Co2 Pd1 Pt1 (P4mm, tetragonal) (on the lattice of FeCo2Pd) was studied in AM05+SOC, where its density of states within about 0.2 eV of the Fermi energy equals 0.981 states/eV per atom, its largest single-site spin moment (m_max) equals 1.735 μ_B and its maximum magnitude of the site-projected orbital moment equals 0.062 μ_B.

Within r2SCAN+rVV10, Ga1 N2 S1 Ti4 (P6̄m2, hexagonal) (on the lattice of Ti4GaC2S) is found to have a density of states within about 0.2 eV of the Fermi energy of 0.526 states/eV per atom.

Within HSE, Al1 Au1 Zr1 (P6₃mc, hexagonal) is found to have a density of states within about 0.2 eV of the Fermi energy of 0.203 states/eV per atom.

Mg2TiTaN4 (P2/m) was studied in HSE, where its density of states within about 0.2 eV of the Fermi energy equals 0.196 states/eV per atom.

Au2 Mg1 Pd3 (P3̄m1, trigonal) was studied in WC, where its density of states within about 0.2 eV of the Fermi energy equals 0.234 states/eV per atom.

Sc3C2 (P-3m1) (at 10 GPa) was studied in MS1, where its density of states within about 0.2 eV of the Fermi energy equals 0.252 states/eV per atom.

Within GGA-PBEsol, Bi1 Cu4 Pd1 (F4̄3m, cubic) (on the lattice of PdCu4Sb) is found to have a density of states within about 0.2 eV of the Fermi energy of 0.382 states/eV per atom.

Ag2 Ca1 Cu2 Si4 Sr1 (C222, orthorhombic) was studied in LDA, where its density of states within about 0.2 eV of the Fermi energy equals 0.302 states/eV per atom.

C1 Hf1 Nb1 (Fmmm, orthorhombic) was studied in optB88-vdW, where its density of states within about 0.2 eV of the Fermi energy equals 0.488 states/eV per atom.

Within HSE, β-elemental tin (I4₁/amd, tetragonal) (-3.6% uniaxial strain along [100], other dimensions held) is found to have a density of states within about 0.2 eV of the Fermi energy of 0.387 states/eV per atom, an average Fermi velocity of 14.86 10⁵ m/s and a uniaxial stress σ (positive in tension) of -3.178 GPa.

Within optB88-vdW, C2 Fe2 Sr1 (I4/mmm, tetragonal) is found to have a density of states within about 0.2 eV of the Fermi energy of 0.589 states/eV per atom.

NiCu2 (P-3m1) (+1.5% uniaxial strain along [11-20]) was studied in OFR2, where its density of states within about 0.2 eV of the Fermi energy equals 0.592 states/eV per atom, its average Fermi velocity equals 4.777 10⁵ m/s, its strain energy equals 1.621 meV atom⁻¹ and its uniaxial stress σ (positive in tension) equals 2.983 GPa.